Calculated properties

Compound & System & Theory & Result \\
\hline
pre-reaction complex of the gas-phase ligand exchange MoO2F2 + SiH(CH3)3 → MoH(O)2F + SiF(CH3)3 & spin-zero state & ωB97X-D3(BJ) & silicon–fluorine distance for the bond that the reaction forms 3.17 angstrom; Mayer bond order (MBO) of the Si–F bond created during the reaction 0.00 \\
transition state for gas-phase ligand exchange between MoF5 and SiH(CH3)3 to give MoHF4 and SiF(CH3)3 & reaction path with 2S+1 = 2 & ωB97X-V & length of the forming Si–F bond 2.00 angstrom; Mayer bond index for the forming Si-F bond 0.40 \\